formula; symmetry; system; functional; remark; result; experiment
α-Ga2O3; R-3c; -; vdW-DF-cx; -; calculated band-gap energy 2.74 eV; band gap = 5.1 eV (α, corundum)
ScCu2Ni2In; P-4m2; -; PBEsol; -; calculated band-gap energy 0.00 eV; -
TiFe2Zn; P4/mmm; -; SevenNet-0 (machine-learned potential); doubtful: it relaxed to a cell whose proportions differ from the given one's by over 8%; heat of formation -0.20 eV atom⁻¹; -
In4GaAlAs6; Cm; +0.8% biaxial strain in the (001) plane; PET-MAD-S 1.6+D3(BJ) (machine-learned potential); -; cell volume per atom 26.3 Å3/atom; -
ZrNb3Se8; R-3m; +2.4% biaxial strain in the (0001) plane; vdW-DF-C09; -; electronic density of states near the Fermi level (within about 0.4 eV) 0.599 states/eV per atom; -
DyPtPb; F-43m; -; PBEsol+U; "not the ground state; doubtful: the cells may be in different spin or electronic states, so their differences needn't come from the stated change"; "electronic density of states near the Fermi level (within about 0.2 eV) 2.864 states/eV per atom; average Fermi velocity 1.300 10⁵ m/s; spin polarization around the Fermi energy -61.98 %; maximum local spin moment 4.481 μ_B"; -
La8As4Sb3P; I4/mmm; +4.5% uniaxial strain along [001]; PET-OMat-S+D3(BJ) (machine-learned potential); -; cell volume per atom 31.4 Å3/atom; -
BaPbNCl; Pmm2; at 4.5 GPa; PBEsol; -; cell volume per atom 23.8 Å3/atom; -